Computed values

According to PET-OMat-S (machine-learned potential), In4AuAg (P4/mmm) has a formation energy per atom of -0.15 eV atom⁻¹.

At the SevenNet-l3i5 (machine-learned potential) level, CuAuBa2 (Fm-3m) shows a longitudinal sound velocity v_l (polycrystalline) of 2.320 km/s, a transverse sound velocity v_t of the polycrystalline aggregate of 1.167 km/s and an elastic-constant Debye temperature T_D of 121.1 K.

At the r2SCAN+D3(BJ) level, SnHfS4 (P-3m1) (remark: doubtful) shows a phonon thermal conductivity along the c-axis at 300 K of 1.506 W/(m·K).

At the vdW-DF3-opt2 level, BaLaPd2P2 (P-3m1) shows a formation energy per atom of -1.18 eV atom⁻¹.

At the BEEF-vdW level, ScNi (Cmcm) shows a lowest optical-branch frequency at the BZ center (negative for an imaginary mode) of 138.0 cm^-1.

At the PET-OMAD-S (machine-learned potential) level, Al2In2PSb3 (P3m1) shows a C44 of 20.16 GPa, a ν_H of 0.309, an empirical Vickers hardness estimate of 3.315 GPa, a longitudinal sound velocity v_l (polycrystalline) of 4.058 km/s, a transverse sound velocity v_t of the polycrystalline aggregate of 2.134 km/s and an elastic-constant Debye temperature T_D of 230.5 K.

According to DFT-LDA, ZnNa2O2 (I4/mmm) has a lowest optical-branch frequency at the BZ center (negative for an imaginary mode) of 112.0 cm^-1.

According to rev-vdW-DF2, Ga4In2AuAgLa2 (C2) has an average DOS within approximately ±0.4 eV of the Fermi level of 0.339 states/eV per atom.

According to optB88-vdW, TiWS2Te2 (P-6m2) (remark: doubtful: the cells may be in different spin or electronic states, so their differences needn't come from the stated change) has a net magnetization of 0.03 μB/atom.

According to PET-OMat-S+D3(BJ) (machine-learned potential), Sc4N2O3 (C2/m) has a shear modulus (VRH average) of 84.19 GPa, a Young's modulus E in the Hill approximation of 212.5 GPa, a ν_H of 0.262, a longitudinal sound velocity v_l (polycrystalline) of 8.270 km/s, a transverse sound velocity v_t of the polycrystalline aggregate of 4.694 km/s and an elastic-constant Debye temperature T_D of 672.1 K.

According to r2SCAN+D3(BJ), Ta2Ca3O8 (R-3m) (remark: doubtful: it includes the strain energy of another functional's geometry) has a formation energy per atom of -3.21 eV atom⁻¹.

At the HSE06 hybrid DFT level, InGa4BSb6 (P3m1) shows a calculated E_gap of 0.00 eV.

At the DFT (PBEsol) level, PdRb2S2 (Immm) (remark: without LO-TO splitting) shows a top zone-centre optical mode of 319 cm^-1.

At the DFT (PBEsol) level, SrSbO2Cl (Cmcm) shows a harmonic mean of the directional hole effective masses of 2.471 m0, a shear modulus (VRH average) of 27.67 GPa, a Young's modulus E in the Hill approximation of 70.88 GPa, a ν_H of 0.281, a longitudinal sound velocity v_l (polycrystalline) of 4.254 km/s and a transverse sound velocity v_t of the polycrystalline aggregate of 2.348 km/s.

At the DFT (PBEsol) level, Pt8Ta3Hf (Immm) shows a calculated E_gap of 0.00 eV.

At the vdW-DF2 level, Ga3InP2Sb2 (R3m) shows a formation energy per atom of -0.16 eV atom⁻¹.

According to MACE-MPA-0 (machine-learned potential), AuY2Mg (P4/mmm) has a C44 of 32.80 GPa, a ν_H of 0.298, a longitudinal sound velocity v_l (polycrystalline) of 3.615 km/s, a transverse sound velocity v_t of the polycrystalline aggregate of 1.939 km/s and an elastic-constant Debye temperature T_D of 219.4 K.

At the PBEsol+DMFT level, Ru2O3 (R-3c) shows a largest persistent d-electron local moment in the paramagnet of 0.207 Bohr magnetons, a maximum short-time (τ = 0) d-shell moment of 1.333 Bohr magnetons and a quasiparticle mass enhancement of 1.317.

At the HSE06 hybrid DFT level, K4SiGeAs4 (I222) shows a calculated E_gap of 1.55 eV.

At the Hartree-Fock level, Al4InP5 (R3m) (remark: without LO-TO splitting) shows a top zone-centre optical mode of 508 cm^-1.

At the vdW-DF3-opt2 level, V3S2 (I4/mmm) (remark: doubtful: it includes the strain energy of another functional's geometry) shows a formation energy per atom of -0.82 eV atom⁻¹.

According to r2SCAN meta-GGA, WBi6O12 (R-3) has an average ε_∞ of 6.025, a directionally averaged long-wavelength refractive index of 2.455 and an optical anisotropy Δn (n_e − n_o) of 0.010.

At the mBEEF level, Fr5HBr4 (I4/m) shows an electron effective mass of 0.61 m0.

At the r2SCAN+D3(BJ) level, Sr2ZnAsBi (P21/m) (on the lattice of Sr2ZnPBi) shows a calculated direct gap E_g,dir of 0.566 eV.